PBEsol+DMFT gives Heusler Co2FeGe (Fm-3m, No. 225) a maximum long-time d-shell magnetic moment in the paramagnetic phase of 2.539 Bohr magnetons and a maximum short-time (τ = 0) d-shell moment of 2.736 Bohr magnetons.